Computed values

At the optB88-vdW//rev-vdW-DF2 level, CH4* → CH3* + H* on Co/Si-terminated CoSi(100) with 6.8 CH3 per nm² already adsorbed (lateral cell area: 1.17 nm²) (remark: the same calculation in rev-vdW-DF2 missed its lab check on clean surfaces' barriers; the layer rearranges into a higher form than its reference, and a lower one may exist) shows a transition-state energy relative to the separately adsorbed products of 0.22 eV.